Calculated properties

Formula  System  Method  Remark  Result
bare Ru(0001)  reaction MoO2Cl2 → MoOCl2* + O* at a full inhibitor layer of butanethiol (bound by BuSH → C4H9S* + ½ H2; 5.7 per nm²), less one molecule per cell,, 1.57 nm² cell  rev-vdW-DF2//r2SCAN+rVV10  not checked against measurements; the inhibitors move aside, over an unknown barrier; the top may be a constrained point on the way into the layer  E_TS − E(separated reactants) -0.19 eV; E_TS(inhibited) − E_TS(uninhibited), each at its best site 2.33 eV
solution-phase equilibrium [VO(C2HO4)(OH)(H2O)2]⁺ ⇄ [VO(C2O4)(OH)(H2O)2] + H⁺ (solvent: water)  ligand, in any protonation state: oxalate  LC-ωPBE-D3(BJ)/SMD//B3LYP-D4 with no outer waters and a literature proton hydration energy  the same calculation in ωB97M-V/SMD missed its lab check; the method's mean absolute error on like measurements is 4.1 log units  acid dissociation constant (pKa) at 25 °C -9.3